DFT results

According to HISS, an unsaturated bond on a C atom bonded to three Si atoms, close to the interface of SiO<sub>2</sub> on the polar faces of 4H-SiC, model 3 (0.7 Å into the 4H-SiC from interface 2, the C face, (000-1), of 4H-SiC against SiO2, total charge 0, reaction: C• + H2 → C-H + H) (remark: one path at one site in one model; the same calculation in HSE06 missed its lab check) has an IS energy referenced to the separated reactants, neutral dangling bond and gas-phase H<sub>2</sub> of 0.12 eV, an E<sub>TS</sub> relative to neutral DB + H<sub>2</sub>(g) of 0.50 eV, a final-state energy relative to the isolated neutral dangling bond and gas-phase H<sub>2</sub> of 0.16 eV and an energy of the separated products relative to the separated reactants of 0.03 eV.